First-principles data

tetragonal iron hemiboride(312) surface / r2SCAN meta-GGA / surface energy 2.7 J/m2
tin silicide SnSi23 [Pm-3n], (210) facet / r2SCAN meta-GGA / surface energy 1.0 J/m2
calcium molybdenum oxide CaMo2O4 [Fd-3m], (211) facet / r²SCAN+U+rVV10 (remark: may be polar) / surface energy 1.8 J/m2
calcium indium oxide Ca3In2O6 [Pmc21], (011) facet / r2SCAN meta-GGA / surface energy 1.5 J/m2
nickel palladium antimonide NiPdSb6 [C2/m], (001) facet, treated as non-magnetic / r²SCAN+rVV10 / surface energy 0.7 J/m2
scandium titanium tin boride Sc8Ti9SnB36 [R-3m], (01-12) facet / r2SCAN meta-GGA / surface energy 2.6 J/m2
manganese gallium nitride MnGa35N36 [Cm], (110) facet / r2SCAN meta-GGA / surface energy 1.8 J/m2
Mn-Fe-Ga compound Mn4Fe2Ga3 [P-3m1], (01-12) facet / r2SCAN meta-GGA / surface energy 1.5 J/m2
Zn8Se7S(211) surface [F-43m] / r2SCAN meta-GGA / surface energy 0.7 J/m2
C4P2F12 [P21/c], (10-1) surface / r²SCAN+rVV10 / surface energy 0.1 J/m2
Sb8Te9(01-15) surface [R-3m] / r²SCAN+D4 (remark: perhaps lowered by a distortion) / surface energy 0.4 J/m2
BaGa4O7 [C2/c], (31-1) surface / r2SCAN meta-GGA / surface energy 1.0 J/m2
PdCaBa4Si8B4O28(100) surface [Fmm2] / r2SCAN meta-GGA / surface energy 1.0 J/m2
zirconium titanium arsenide ZrTi3As4 [P3m1], (10-10) facet / r2SCAN meta-GGA / surface energy 1.2 J/m2
Hf8ON2(11-1) surface [C2/m] / r²SCAN+rVV10 / surface energy 2.5 J/m2
mercury zinc selenide Hg3ZnSe4 [I-42m], (001) facet / r²SCAN+rVV10 / surface energy 0.3 J/m2
ErRhP [Pnma], (201) surface / r2SCAN meta-GGA / surface energy 1.5 J/m2
AuGeTe [P213], (210) surface / r²SCAN+rVV10 / surface energy 0.6 J/m2
Fe-Co compound Fe5Co4 [I4/mmm], (100) facet / r2SCAN meta-GGA / surface energy 2.9 J/m2
calcium yttrium scandium oxide CaYScO4 [Pnma], (100) facet / r2SCAN meta-GGA / surface energy 1.2 J/m2
ScPdGe [P-62m], (10-11) surface / r2SCAN meta-GGA / surface energy 1.6 J/m2
hafnium zirconium nitride HfZrN [Pmn21], (112) facet / r2SCAN meta-GGA / surface energy 2.3 J/m2
alpha-arsenic monosulfide(22-1) surface / r²SCAN+rVV10 / surface energy 0.2 J/m2
hafnium osmium antimonide HfOsSb [F-43m], (100) facet / r2SCAN meta-GGA / surface energy 1.7 J/m2